Simulation summary

According to r2SCAN+U+rVV10, CaCo4(TeO3)4Br2 (C2/c) (remark: the magnetic order is undecided) has a magnetic moment of 0.00 μB/atom. According to r2SCAN+rVV10, RbAgTe (P63/mmc) has a magnetic moment of 0.00 μB/atom. At the r2SCAN meta-GGA level, ilmenite potassium metaantimonate shows a magnetic moment of 0.00 μB/atom. According to r2SCAN+U, V5O9 (P1) has a magnetic moment of 0.50 μB/atom. At the r2SCAN+rVV10 level, ammonia (NH3) (P2_13) shows a magnetic moment of 0.00 μB/atom. According to r2SCAN meta-GGA, stishovite (SiO2) (P42/mnm) has a magnetic moment of 0.00 μB/atom. According to r2SCAN+rVV10, Mg2HgTe3 (Cc) has a magnetic moment of 0.00 μB/atom. According to r2SCAN meta-GGA, Mg4Rh3Au (R-3m) has a magnetic moment of 0.00 μB/atom. At the r2SCAN+rVV10 level, magnesium hexafluorogermanate (MgGeF6) (R-3) shows a magnetic moment of 0.00 μB/atom. At the r2SCAN meta-GGA level, La2Ni4AlSi3 (P4mm) shows a magnetic moment of 0.00 μB/atom. At the HSEsol level, AcAlO3 (Pm-3m) shows a magnetic moment of 0.00 μB/atom. At the r2SCAN meta-GGA level, Sc3RhC4 (C2/m) shows a magnetic moment of 0.00 μB/atom.